Calculated properties

At the revPBE+D3(BJ) level, rhombohedral As1 Ga2 N1 (R3m) (remark: doubtful: it includes the strain energy of another functional's geometry) shows a formation energy of -0.03 eV/atom.

According to RPBE, orthorhombic ordered Sc₀.₆In₀.₄N (Immm) (remark: doubtful: it includes the strain energy of another functional's geometry) has a formation energy of -0.78 eV/atom.

According to SevenNet-l3i5+D3(BJ) (machine-learned potential), monoclinic ordered In₀.₇₅Al₀.₂₅Sb (Cm) has a formation energy of -0.05 eV/atom.

At the MACE-MPA-0 (machine-learned potential) level, ZnAs (Pbca) shows a formation energy of -0.12 eV/atom.

At the PBEsol+D3(BJ) level, monoclinic indium aluminum gallium nitride (InAlGaN₃) (Cm) shows a formation energy of -0.87 eV/atom.

According to rSCAN, theta-CuGa₂ (remark: doubtful: it includes the strain energy of another functional's geometry) has a formation energy of -0.08 eV/atom.

In experiments on GeSe (Pnma), the formation enthalpy is -50.3 kJ/mol (298.15 K). According to rSCAN, rhombohedral germanium selenide (R3m) (remark: doubtful: it includes the strain energy of another functional's geometry) has a formation energy of -0.17 eV/atom.

According to MACE-MPA-0 (machine-learned potential), monoclinic Ge2 Mg1 O6 Zn1 (C2/c) has a formation energy of -2.01 eV/atom.

At the PBEsol level, Hf2ZrTi3C2N4 (Amm2) (remark: doubtful: it includes the strain energy of another functional's geometry) shows a formation energy of -1.60 eV/atom.

According to LDA, Ga5P2Sb3 (Imm2) has a formation energy of -0.19 eV/atom.

According to r2SCAN, monoclinic Pt1 S3 Se1 Ta1 (Pm) (remark: doubtful: it includes the strain energy of another functional's geometry) has a formation energy of -0.69 eV/atom.

At the PBE level, Ru2GeSi (P21) shows a formation energy of -0.43 eV/atom.

At the optB88-vdW level, a sheet of TaSnS3Se (Pm) (1 layer) shows a formation energy of -0.72 eV/atom.

According to PBEsol, BeTiCTe (R3m) has a formation energy of 0.27 eV/atom.

According to PBE, trigonal Ge2 Se1 Sn1 Te2 (P3m1) (remark: doubtful: it includes the strain energy of another functional's geometry) has a formation energy of -0.16 eV/atom.

According to PBEsol, cubic bismuth gallium bromide (Bi₃GaBr₃) (Pm3̄m) has a formation energy of -0.27 eV/atom.